[HSE06] BaHSeI [Cmc21]: theoretical band gap = 4.3 eV